Calculated properties

| Formula | Case | Theory | Remark | Average transverse effective charge Z*T of La [e] | Average transverse effective charge Z*T of Hf [e] | Average transverse effective charge Z*T of Zr [e] | Average transverse effective charge Z*T of Mo [e] | Average transverse effective charge Z*T of O [e] |
|---|---|---|---|---|---|---|---|---|
| La/Mo co-substituted Hf₀.₅Zr₀.₅O₂ (monoclinic, P21/c) with cation fractions of 12.5% and 6.25%, respectively | 0 GPa, Hf₁₃Zr₁₃La₄Mo₂O₆₄ quasirandom supercell, single configuration | r²SCAN+rVV10 | the monoclinic phase is strongly distorted | 4.31 | 5.29 | 5.34 | 6.91 | -2.65 |